Relaxed structures from a DFT study of Sb on Co's site at the basal ⟨a⟩ edge dislocation in Co (P63/mmc)

They can include metastable forms and reference structures, such as a clean host or a free molecule. Learned potentials proposed many of the starting structures, and made any amorphous part.

The defect in the dipole's cell (Co743Sb, net moment 1231.3 μB), relaxed in RPBE with the first 506 atoms held:
744
Lattice="39.1538 0 0 0.0682 24.4975 2.1788 0 0 8.7151" pbc="T T T"
Co 9.427 5.296 0.511
Co 12.111 5.293 0.528
Co 4.012 5.225 0.642
Co 6.728 5.303 0.561
Co 14.832 5.261 0.603
Co 38.115 0.956 0.746
Co 1.569 1.085 0.725
Co 4.181 1.202 0.7
Co 14.694 1.227 0.691
Co 6.795 1.272 0.68
Co 9.428 1.291 0.673
Co 12.07 1.279 0.676
Co 25.227 4.828 0.71
Co 27.77 4.785 0.712
Co 30.311 4.782 0.713
Co 32.853 4.818 0.712
Co 22.678 4.904 0.705
Co 35.397 4.888 0.71
Co 20.113 5.01 0.694
Co 37.952 4.985 0.704
Co 1.378 5.101 0.686
Co 17.511 5.135 0.667
Co 35.516 0.841 0.763
Co 5.88 9.446 0.857
Co 10.704 9.447 0.927
Co 8.297 9.457 0.914
Co 13.114 9.45 0.887
Co 8.098 3.301 1.234
Co 10.758 3.294 1.22
Co 2.815 3.167 1.345
Co 16.056 3.208 1.316
Co 5.452 3.277 1.287
Co 13.414 3.287 1.257
Co 31.605 2.765 1.446
Co 34.178 2.823 1.438
Co 36.756 2.914 1.421
Co 0.197 3.033 1.391
Co 18.688 3.068 1.37
Co 26.546 6.84 1.409
Co 29.05 6.818 1.407
Co 31.555 6.834 1.409
Co 24.046 6.899 1.417
Co 34.058 6.886 1.416
Co 21.556 6.989 1.432
Co 36.555 6.968 1.428
Co 39.034 7.077 1.449
Co 31.516 10.929 1.363
Co 33.972 10.98 1.388
Co 36.426 11.074 1.426
Co 36.335 15.195 1.408
Co 19.091 7.109 1.463
Co 2.326 7.209 1.496
Co 16.668 7.256 1.538
Co 38.873 11.199 1.466
Co 2.159 11.333 1.507
Co 16.831 11.371 1.524
Co 38.774 15.333 1.453
Co 2.073 15.455 1.482
Co 4.541 15.55 1.504
Co 7.018 15.61 1.521
Co 9.498 15.634 1.53
Co 11.977 15.621 1.527
Co 14.454 15.571 1.511
Co 4.726 7.351 1.606
Co 4.603 11.448 1.552
Co 7.053 11.51 1.598
Co 9.497 11.519 1.625
Co 11.937 11.513 1.614
Co 14.385 11.471 1.573
Co 7.105 7.394 1.748
Co 14.284 7.38 1.679
Co 9.499 7.357 1.81
Co 11.901 7.366 1.789
Co 8.084 5.301 2.708
Co 10.768 5.293 2.689
Co 13.466 5.29 2.739
Co 2.685 5.163 2.847
Co 16.184 5.202 2.819
Co 5.364 5.279 2.782
Co 24.104 8.946 2.848
Co 26.58 8.887 2.831
Co 29.059 8.865 2.824
Co 31.539 8.88 2.83
Co 34.017 8.931 2.846
Co 33.962 13.03 2.791
Co 36.408 13.135 2.837
Co 36.248 17.255 2.838
Co 36.815 0.895 2.934
Co 0.264 1.021 2.915
Co 2.875 1.147 2.892
Co 5.487 1.244 2.867
Co 16.001 1.18 2.883
Co 8.109 1.286 2.854
Co 10.75 1.288 2.852
Co 13.384 1.26 2.861
Co 26.499 4.802 2.89
Co 29.041 4.779 2.891
Co 31.582 4.795 2.891
Co 34.124 4.849 2.89
Co 23.953 4.862 2.887
Co 36.673 4.933 2.886
Co 0.084 5.042 2.875
Co 21.398 4.954 2.88
Co 18.818 5.07 2.862
Co 21.639 9.041 2.872
Co 36.488 9.019 2.867
Co 38.945 9.135 2.894
Co 19.189 9.169 2.905
Co 2.234 9.27 2.934
Co 38.848 13.268 2.879
Co 2.138 13.397 2.919
Co 16.854 13.429 2.932
Co 38.682 17.392 2.898
Co 2 17.507 2.923
Co 4.494 17.596 2.936
Co 14.507 17.618 2.94
Co 6.996 17.656 2.944
Co 9.501 17.681 2.947
Co 12.005 17.668 2.946
Co 1.774 21.559 2.94
Co 4.356 21.657 2.92
Co 6.929 21.723 2.91
Co 12.077 21.736 2.91
Co 14.652 21.68 2.919
Co 9.502 21.751 2.907
Co 34.22 0.796 2.95
Co 16.754 9.315 2.956
Co 4.665 9.403 2.997
Co 14.325 9.43 3.032
Co 4.591 13.5 2.958
Co 14.402 13.522 2.971
Co 7.047 13.562 2.987
Co 9.499 13.581 2.998
Co 11.949 13.57 2.994
Co 35.703 21.3 3.024
Co 38.328 21.434 2.974
Co 9.501 9.449 3.107
Co 7.091 9.462 3.068
Co 11.908 9.45 3.091
Co 6.774 3.299 3.437
Co 9.428 3.297 3.399
Co 12.088 3.293 3.412
Co 1.503 3.099 3.549
Co 17.375 3.14 3.523
Co 4.133 3.23 3.496
Co 14.736 3.26 3.465
Co 32.892 2.789 3.622
Co 35.466 2.864 3.609
Co 38.051 2.971 3.586
Co 27.798 6.824 3.586
Co 30.302 6.821 3.586
Co 22.799 6.94 3.602
Co 25.295 6.865 3.591
Co 32.807 6.855 3.591
Co 35.308 6.923 3.6
Co 20.319 7.046 3.622
Co 37.798 7.02 3.615
Co 1.109 7.141 3.646
Co 32.744 10.949 3.552
Co 35.2 11.022 3.585
Co 37.65 11.134 3.625
Co 35.12 15.127 3.555
Co 37.553 15.265 3.612
Co 0.845 15.397 3.647
Co 3.142 19.59 3.646
Co 5.689 19.667 3.643
Co 8.231 19.712 3.642
Co 10.772 19.718 3.642
Co 13.314 19.685 3.644
Co 36.955 23.383 3.635
Co 0.411 23.512 3.613
Co 3.012 23.633 3.595
Co 5.606 23.722 3.579
Co 13.402 23.739 3.573
Co 15.998 23.662 3.589
Co 8.2 23.768 3.565
Co 10.802 23.773 3.561
Co 17.873 7.18 3.671
Co 3.531 7.281 3.721
Co 0.939 11.266 3.665
Co 18.051 11.304 3.68
Co 3.38 11.396 3.708
Co 15.61 11.429 3.727
Co 3.305 15.506 3.672
Co 15.69 15.533 3.68
Co 5.779 15.585 3.692
Co 8.258 15.627 3.706
Co 10.738 15.632 3.709
Co 13.216 15.601 3.699
Co 37.147 19.369 3.677
Co 0.583 19.487 3.654
Co 34.343 23.275 3.661
Co 15.473 7.331 3.782
Co 5.828 11.487 3.755
Co 8.277 11.519 3.794
Co 10.717 11.517 3.803
Co 13.16 11.499 3.775
Co 5.916 7.396 3.861
Co 13.095 7.382 3.925
Co 8.299 7.373 3.97
Co 10.701 7.354 3.988
Co 6.728 5.302 4.919
Co 9.427 5.296 4.868
Co 12.111 5.294 4.886
Co 14.694 1.227 5.049
Co 6.795 1.272 5.037
Co 9.428 1.291 5.031
Co 12.07 1.279 5.034
Co 1.378 5.101 5.043
Co 17.511 5.135 5.024
Co 4.011 5.226 4.999
Co 14.831 5.261 4.96
Co 25.342 8.911 5.017
Co 27.82 8.871 5.004
Co 30.299 8.868 5.004
Co 32.779 8.901 5.016
Co 22.87 8.989 5.038
Co 35.254 8.971 5.035
Co 35.186 13.076 4.993
Co 37.628 13.2 5.037
Co 35.048 17.182 4.961
Co 35.516 0.841 5.121
Co 38.115 0.956 5.104
Co 1.569 1.085 5.083
Co 4.181 1.202 5.058
Co 25.227 4.828 5.067
Co 27.77 4.785 5.07
Co 30.311 4.782 5.07
Co 32.853 4.818 5.07
Co 22.678 4.904 5.063
Co 35.397 4.888 5.068
Co 20.113 5.01 5.052
Co 37.952 4.985 5.061
Co 20.412 9.102 5.065
Co 37.719 9.074 5.058
Co 1.014 9.201 5.09
Co 17.97 9.241 5.106
Co 3.45 9.34 5.14
Co 0.915 13.334 5.078
Co 3.363 13.453 5.117
Co 15.628 13.481 5.131
Co 37.459 17.326 5.054
Co 0.76 17.452 5.092
Co 3.245 17.555 5.109
Co 5.744 17.63 5.119
Co 13.257 17.647 5.123
Co 8.248 17.673 5.125
Co 10.753 17.679 5.126
Co 0.477 21.499 5.134
Co 3.067 21.612 5.108
Co 5.642 21.695 5.093
Co 8.215 21.742 5.087
Co 10.789 21.749 5.087
Co 13.364 21.713 5.092
Co 5.88 9.446 5.214
Co 15.539 9.382 5.171
Co 13.114 9.45 5.245
Co 5.819 13.536 5.153
Co 8.274 13.576 5.174
Co 10.724 13.579 5.176
Co 13.175 13.552 5.164
Co 37.018 21.367 5.176
Co 10.704 9.447 5.285
Co 8.297 9.457 5.272
Co 5.452 3.278 5.645
Co 8.099 3.301 5.591
Co 10.759 3.294 5.577
Co 13.414 3.287 5.615
Co 0.197 3.033 5.748
Co 18.688 3.068 5.727
Co 2.815 3.167 5.703
Co 16.056 3.208 5.674
Co 31.516 10.929 5.72
Co 33.972 10.98 5.746
Co 6.902 23.75 5.75
Co 9.5 23.775 5.739
Co 12.103 23.761 5.744
Co 31.605 2.765 5.803
Co 34.178 2.823 5.795
Co 36.756 2.914 5.778
Co 26.546 6.84 5.767
Co 29.05 6.818 5.765
Co 31.555 6.834 5.767
Co 24.046 6.899 5.774
Co 34.058 6.886 5.774
Co 21.556 6.989 5.789
Co 36.555 6.968 5.786
Co 19.091 7.109 5.82
Co 39.034 7.077 5.806
Co 36.426 11.074 5.784
Co 38.873 11.199 5.823
Co 36.335 15.195 5.766
Co 38.774 15.333 5.81
Co 2.073 15.455 5.839
Co 38.447 19.429 5.842
Co 1.865 19.542 5.828
Co 4.416 19.633 5.823
Co 6.96 19.694 5.821
Co 9.501 19.72 5.82
Co 12.043 19.706 5.822
Co 14.587 19.655 5.824
Co 35.649 23.324 5.827
Co 38.261 23.447 5.803
Co 1.712 23.575 5.783
Co 4.309 23.683 5.766
Co 14.7 23.706 5.76
Co 2.326 7.209 5.854
Co 16.668 7.256 5.895
Co 2.159 11.333 5.865
Co 4.603 11.448 5.91
Co 16.831 11.371 5.882
Co 14.385 11.471 5.93
Co 4.541 15.55 5.861
Co 7.018 15.61 5.879
Co 9.498 15.634 5.888
Co 11.977 15.621 5.884
Co 14.454 15.571 5.869
Co 35.831 19.305 5.878
Co 4.726 7.352 5.964
Co 14.284 7.38 6.036
Co 7.053 11.51 5.956
Co 9.497 11.519 5.982
Co 11.937 11.513 5.972
Co 7.105 7.393 6.106
Co 11.901 7.366 6.147
Co 9.498 7.357 6.167
Co 10.768 5.293 7.047
Co 5.364 5.28 7.14
Co 8.084 5.301 7.065
Co 13.467 5.29 7.097
Co 33.962 13.03 7.148
Co 2.875 1.147 7.249
Co 5.487 1.244 7.225
Co 16.001 1.18 7.24
Co 8.109 1.286 7.211
Co 10.75 1.288 7.21
Co 13.385 1.26 7.218
Co 26.499 4.802 7.247
Co 29.041 4.779 7.249
Co 31.582 4.795 7.249
Co 34.124 4.849 7.248
Co 23.953 4.862 7.244
Co 36.673 4.933 7.244
Co 0.084 5.042 7.233
Co 21.398 4.954 7.237
Co 18.818 5.07 7.22
Co 2.685 5.163 7.205
Co 16.184 5.202 7.176
Co 24.104 8.946 7.205
Co 26.58 8.887 7.188
Co 29.059 8.865 7.181
Co 31.539 8.88 7.188
Co 34.017 8.931 7.204
Co 21.639 9.041 7.229
Co 36.488 9.019 7.225
Co 36.408 13.135 7.194
Co 38.848 13.268 7.237
Co 36.248 17.255 7.195
Co 34.22 0.796 7.308
Co 36.815 0.895 7.292
Co 0.264 1.021 7.273
Co 38.945 9.135 7.252
Co 19.189 9.169 7.262
Co 2.234 9.27 7.291
Co 16.754 9.314 7.314
Co 2.138 13.397 7.276
Co 16.854 13.429 7.289
Co 4.591 13.5 7.315
Co 14.402 13.522 7.328
Co 7.047 13.562 7.345
Co 38.682 17.392 7.256
Co 2 17.507 7.28
Co 4.494 17.596 7.293
Co 14.507 17.618 7.297
Co 6.996 17.656 7.302
Co 9.501 17.681 7.305
Co 12.005 17.668 7.304
Co 38.328 21.434 7.332
Co 1.774 21.558 7.298
Co 4.356 21.658 7.278
Co 6.929 21.723 7.268
Co 12.077 21.736 7.267
Co 14.652 21.68 7.276
Co 9.502 21.751 7.265
Co 4.665 9.403 7.354
Co 14.325 9.43 7.389
Co 7.091 9.461 7.426
Co 11.908 9.45 7.449
Co 9.499 13.581 7.356
Co 11.949 13.57 7.351
Co 35.703 21.3 7.382
Co 9.501 9.449 7.464
Co 6.773 3.299 7.794
Co 9.428 3.296 7.756
Co 12.088 3.293 7.769
Co 14.736 3.26 7.823
Co 38.051 2.971 7.944
Co 1.503 3.099 7.906
Co 17.375 3.14 7.881
Co 4.133 3.23 7.853
Co 27.798 6.824 7.944
Co 30.302 6.821 7.944
Co 25.295 6.865 7.948
Co 32.807 6.855 7.948
Co 32.744 10.949 7.909
Co 35.2 11.022 7.943
Co 35.12 15.127 7.912
Co 5.605 23.722 7.937
Co 13.402 23.739 7.93
Co 15.998 23.662 7.947
Co 8.2 23.768 7.922
Co 10.802 23.773 7.919
Co 32.892 2.789 7.979
Co 35.466 2.864 7.967
Co 22.799 6.94 7.959
Co 35.308 6.923 7.958
Co 20.319 7.046 7.98
Co 37.798 7.02 7.973
Co 1.109 7.141 8.003
Co 17.873 7.18 8.028
Co 37.65 11.134 7.982
Co 0.939 11.266 8.022
Co 18.051 11.304 8.037
Co 37.553 15.265 7.969
Co 0.845 15.397 8.005
Co 3.305 15.506 8.03
Co 15.69 15.532 8.037
Co 5.779 15.585 8.049
Co 37.147 19.368 8.035
Co 0.583 19.487 8.012
Co 3.142 19.59 8.003
Co 5.689 19.667 8
Co 8.231 19.712 7.999
Co 10.772 19.718 8
Co 13.314 19.685 8.001
Co 34.343 23.275 8.018
Co 36.955 23.383 7.993
Co 0.411 23.512 7.971
Co 3.012 23.633 7.953
Co 3.531 7.281 8.078
Co 15.473 7.33 8.139
Co 3.38 11.396 8.066
Co 15.61 11.429 8.085
Co 5.828 11.487 8.112
Co 13.16 11.5 8.132
Co 8.258 15.627 8.063
Co 10.738 15.632 8.067
Co 13.216 15.601 8.056
Co 5.916 7.397 8.218
Co 8.276 11.519 8.152
Co 10.717 11.517 8.16
Co 8.298 7.372 8.327
Co 10.701 7.354 8.346
Co 13.095 7.382 8.282
Co 35.186 13.076 9.35
Co 35.048 17.182 9.318
Co 25.342 8.911 9.374
Co 27.82 8.871 9.362
Co 30.299 8.868 9.361
Co 32.779 8.901 9.373
Co 22.87 8.989 9.395
Co 35.254 8.971 9.392
Co 20.412 9.102 9.423
Co 37.719 9.074 9.416
Co 1.014 9.201 9.448
Co 37.628 13.2 9.395
Co 0.915 13.334 9.435
Co 37.459 17.326 9.411
Co 0.76 17.452 9.449
Co 5.642 21.695 9.45
Co 8.215 21.742 9.444
Co 10.789 21.749 9.444
Co 13.364 21.713 9.449
Co 17.97 9.241 9.464
Co 3.45 9.34 9.498
Co 15.539 9.382 9.529
Co 3.363 13.453 9.475
Co 5.819 13.536 9.511
Co 15.628 13.481 9.489
Co 8.274 13.576 9.531
Co 10.724 13.579 9.534
Co 13.175 13.551 9.521
Co 3.245 17.555 9.466
Co 5.744 17.63 9.477
Co 13.257 17.647 9.48
Co 8.248 17.673 9.482
Co 10.753 17.679 9.484
Co 37.018 21.367 9.533
Co 0.477 21.499 9.492
Co 3.066 21.612 9.465
Co 1.712 23.575 10.14
Co 4.309 23.683 10.124
Co 6.902 23.75 10.108
Co 14.7 23.706 10.117
Co 9.5 23.776 10.097
Co 12.103 23.761 10.102
Co 35.831 19.305 10.236
Co 38.447 19.429 10.2
Co 1.865 19.542 10.185
Co 4.416 19.632 10.18
Co 6.96 19.694 10.178
Co 9.501 19.72 10.178
Co 12.043 19.706 10.179
Co 14.587 19.655 10.181
Co 35.649 23.324 10.184
Co 38.261 23.447 10.16
Co 19.923 0.99 0.741
Co 17.308 1.122 0.717
Co 27.731 0.745 0.796
Co 30.333 0.733 0.793
Co 25.128 0.777 0.782
Co 32.927 0.764 0.779
Co 22.53 0.871 0.763
Co 33.905 15.072 1.341
Co 23.881 2.839 1.432
Co 26.457 2.775 1.444
Co 29.034 2.753 1.448
Co 21.294 2.941 1.408
Co 26.616 10.932 1.364
Co 29.066 10.915 1.357
Co 24.16 10.99 1.39
Co 21.709 11.094 1.433
Co 21.809 15.212 1.411
Co 19.268 11.232 1.478
Co 19.373 15.362 1.457
Co 16.921 15.483 1.488
Co 26.703 17.067 2.608
Co 29.092 17.135 2.558
Co 31.484 17.108 2.593
Co 26.629 12.979 2.75
Co 29.071 12.976 2.729
Co 31.513 12.98 2.749
Co 24.271 17.035 2.734
Co 33.858 17.119 2.715
Co 24.177 13.029 2.795
Co 21.732 13.15 2.838
Co 21.893 17.28 2.841
Co 21.226 0.924 2.929
Co 18.615 1.056 2.908
Co 19.295 13.299 2.885
Co 19.463 17.421 2.897
Co 16.995 17.534 2.924
Co 17.228 21.589 2.933
Co 29.033 0.73 2.974
Co 31.631 0.742 2.965
Co 23.831 0.817 2.953
Co 26.426 0.753 2.972
Co 22.45 21.324 3.018
Co 19.823 21.469 2.962
Co 27.781 21.216 3.125
Co 30.432 21.204 3.117
Co 33.073 21.209 3.074
Co 25.12 21.304 3.138
Co 27.872 15.044 3.436
Co 30.28 15.037 3.44
Co 27.842 10.919 3.538
Co 30.291 10.918 3.537
Co 25.457 15.032 3.488
Co 32.693 15.04 3.486
Co 25.169 2.803 3.618
Co 27.746 2.758 3.624
Co 30.321 2.755 3.626
Co 22.589 2.886 3.599
Co 19.994 3.002 3.569
Co 22.933 11.036 3.59
Co 25.388 10.956 3.554
Co 20.487 11.16 3.634
Co 23.02 15.129 3.56
Co 20.592 15.291 3.614
Co 15.856 19.616 3.647
Co 21.21 23.413 3.626
Co 18.597 23.548 3.605
Co 18.149 15.427 3.653
Co 34.5 19.245 3.731
Co 20.985 19.397 3.67
Co 18.407 19.518 3.651
Co 26.472 23.243 3.682
Co 29.107 23.218 3.685
Co 31.736 23.222 3.68
Co 23.823 23.299 3.663
Co 23.598 19.237 3.789
Co 31.796 19.193 3.811
Co 26.544 19.188 3.91
Co 29.138 19.197 3.868
Co 27.891 17.124 4.747
Co 30.29 17.126 4.744
Co 25.486 17.116 4.814
Co 32.671 17.096 4.825
Co 27.851 12.976 4.914
Co 30.291 12.976 4.914
Co 32.737 12.997 4.947
Co 25.404 12.997 4.952
Co 22.954 13.088 4.998
Co 20.514 13.225 5.04
Co 23.094 17.173 4.972
Co 30.335 0.732 5.148
Co 25.129 0.777 5.14
Co 32.928 0.765 5.136
Co 22.525 0.868 5.118
Co 19.92 0.99 5.096
Co 17.307 1.123 5.074
Co 18.075 13.367 5.087
Co 20.687 17.354 5.054
Co 18.233 17.481 5.091
Co 15.752 17.579 5.111
Co 18.521 21.533 5.123
Co 15.937 21.64 5.102
Co 27.733 0.738 5.152
Co 34.389 21.244 5.227
Co 23.774 21.258 5.246
Co 21.13 21.397 5.162
Co 26.443 21.218 5.309
Co 29.105 21.209 5.303
Co 31.756 21.198 5.278
Co 26.667 15.034 5.629
Co 29.076 15.045 5.612
Co 31.485 15.033 5.637
Co 26.616 10.932 5.721
Co 29.066 10.916 5.715
Co 24.16 10.989 5.747
Co 24.245 15.08 5.695
Co 33.906 15.071 5.699
Co 23.881 2.838 5.789
Co 26.457 2.774 5.801
Co 29.034 2.753 5.804
Co 21.294 2.941 5.765
Co 21.709 11.095 5.79
Co 19.268 11.232 5.836
Co 21.808 15.208 5.77
Co 19.373 15.362 5.814
Co 16.921 15.483 5.846
Co 19.691 19.46 5.834
Co 17.13 19.57 5.826
Co 25.142 23.251 5.848
Co 22.516 23.353 5.817
Co 19.901 23.481 5.792
Co 17.295 23.61 5.775
Co 22.298 19.324 5.865
Co 27.784 23.226 5.858
Co 30.423 23.214 5.861
Co 33.042 23.242 5.851
Co 25.044 19.223 5.956
Co 27.778 19.201 6.029
Co 30.454 19.198 6.022
Co 33.146 19.203 5.951
Co 26.677 17.107 6.936
Co 29.08 17.145 6.913
Co 31.479 17.109 6.951
Co 24.175 13.033 7.15
Co 26.633 12.981 7.106
Co 29.071 12.978 7.089
Co 31.513 12.98 7.107
Co 24.297 17.135 7.062
Co 33.857 17.119 7.073
Co 21.731 13.152 7.197
Co 19.295 13.299 7.242
Co 21.896 17.275 7.193
Co 29.037 0.737 7.329
Co 31.633 0.745 7.322
Co 23.827 0.817 7.306
Co 26.43 0.752 7.324
Co 21.222 0.931 7.285
Co 18.614 1.058 7.265
Co 19.464 17.421 7.254
Co 16.995 17.534 7.281
Co 19.816 21.472 7.317
Co 17.227 21.59 7.29
Co 33.074 21.209 7.432
Co 22.425 21.338 7.361
Co 25.109 21.217 7.453
Co 27.799 21.22 7.47
Co 30.44 21.208 7.472
Co 25.457 15.03 7.827
Co 27.872 15.048 7.796
Co 30.279 15.042 7.796
Co 32.693 15.04 7.844
Co 19.993 3.004 7.928
Co 27.841 10.919 7.894
Co 30.291 10.918 7.894
Co 22.934 11.036 7.946
Co 25.388 10.954 7.909
Co 23.028 15.138 7.909
Co 25.169 2.801 7.975
Co 27.746 2.758 7.982
Co 30.322 2.757 7.984
Co 22.589 2.885 7.958
Co 20.488 11.161 7.992
Co 20.594 15.289 7.973
Co 18.15 15.426 8.01
Co 23.561 19.259 8.007
Co 20.968 19.397 8.017
Co 18.405 19.518 8.008
Co 15.855 19.616 8.004
Co 26.466 23.234 8.025
Co 29.107 23.22 8.042
Co 31.736 23.224 8.037
Co 23.823 23.301 8.001
Co 21.204 23.418 7.984
Co 18.595 23.549 7.963
Co 26.518 19.204 8.118
Co 34.5 19.245 8.087
Co 29.13 19.211 8.203
Co 31.793 19.195 8.169
Co 27.877 17.15 9.1
Co 30.281 17.129 9.099
Co 25.489 17 9.155
Co 32.667 17.098 9.182
Co 25.405 12.992 9.304
Co 27.854 12.973 9.269
Co 30.291 12.978 9.272
Co 32.737 12.997 9.305
Co 22.949 13.084 9.35
Co 23.09 17.165 9.31
Co 20.512 13.226 9.398
Co 18.074 13.367 9.444
Co 20.682 17.35 9.408
Co 18.233 17.482 9.449
Co 15.751 17.579 9.469
Co 21.116 21.409 9.516
Co 23.706 21.351 9.546
Co 18.519 21.533 9.482
Co 15.937 21.64 9.46
Co 31.756 21.2 9.636
Co 34.39 21.245 9.584
Co 26.512 21.297 9.619
Co 29.124 21.224 9.653
Co 26.668 15.022 9.989
Co 29.074 15.048 9.966
Co 31.483 15.034 9.994
Co 24.24 15.049 10.051
Co 17.295 23.61 10.134
Co 22.222 19.32 10.212
Co 19.693 19.46 10.194
Co 17.128 19.571 10.184
Co 27.8 23.237 10.223
Co 30.429 23.223 10.222
Co 33.043 23.243 10.209
Co 25.14 23.255 10.203
Co 22.504 23.362 10.18
Co 19.897 23.485 10.153
Sb 25.05 19.233 10.305
Co 33.152 19.204 10.306
Co 27.908 19.203 10.403
Co 30.448 19.199 10.378
